Task: estimate the r2SCAN+rVV10 result for the band of the antisymmetric C-H stretch of CH3 bonded to C (4 modes per cell) at the reacting site after the step O-H* + Hf(MeCp)2Me(OMe) → O-Hf(MeCp)2(OMe)* + CH4 on hydroxylated α-Al2O3(0001), with 15.3 bridging OH per nm² (1.4 nm² cell) (remark: the product may have lower forms).
Answer: mean length of the stretching bonds 1.094 Å and Cartesian force constant between the bond's two atoms (along the bond) 29.3 eV/Å²

Task: estimate the PBEsol result for the band of the Si-H stretch of SiH bonded to three Si (2 modes per cell) at the reacting site before the step Si-H* + HfI4 → Si-HfI3* + HI on H/Si(100)-(2×1) at 1 ML coverage (one H on each dimerized Si) (1.2 nm² cell).
Answer: mean length of the stretching bonds 1.506 Å

Q: What does PBEsol give for the band of the antisymmetric Hf-O stretch of O bonded to two Hf (mixed with the motion of the slab's own bonds; one mode per cell) at the reacting site after the step Hf-O-H* + HfCl4 → Hf-O-HfCl3* + HCl (earlier: HfCl4 binds at O-H and loses Cl as HCl, then H2O replaces the grafted group's Cl with OH, releasing HCl (three times)) on (101)-oriented alpha-cristobalite SiO2 with 4.9 Q3 Si-OH surface sites per nm² (1.6 nm² cell) (remark: the product may have lower forms)?
A: The mean length of the stretching bonds is 1.953 Å.

Q: What does rev-vdW-DF2 give for the band of the C-H stretch of CH3 bonded to N (mixed with the symmetric C-H stretch of CH3 bonded to N; the 3rd highest in wavenumber of 3 such; 2 modes per cell) at the reacting site after the step N-H* + Hf(NMe2)4 → N-Hf(NMe2)3* + HNMe2 on β-Si3N4(0001) with surface densities of 6.0 nm⁻² for NH2 and 6.0 nm⁻² for NH (1.5 nm² cell) (remark: the product may have lower forms)?
A: The mean length of the stretching bonds is 1.116 Å.